- a-SiO$_2$ with an OH site density of 4.1 sites/nm², reaction O-H* + MoO2Cl2 → O-MoO2Cl* + HCl at a full inhibitor layer of pivalic acid (bound by tBuCOOH + OH* → C5H9O2* + H2O; 2.8 per nm²), lateral cell area 1.45 nm², under 10 Pa of gas: transition-state theory on rev-vdW-DF2//r2SCAN+rVV10 (remark: not checked against measurements; one patch of a glass that a learned potential made; the slab has a lower form; with estimated vibrations) Arrhenius activation energy of the reaction from the adsorbed state (400 °C) 0.74 eV, log10 of the rate constant of the reaction from the adsorbed state in s⁻¹ (400 °C) 7.7, log10 of the reverse rate constant in s⁻¹ (400 °C) 11.4, log10 of the reaction probability per collision (400 °C) -6.5